Calculated properties

| compound | system | theory | shortest bond from adsorbate H to surface Rh [Å] |
|---|---|---|---|
| H adatom on Rh(111) precovered with 4.0 NH per nm² | slab cell with a surface area of 1.01 nm² | rev-vdW-DF2 | 1.84 |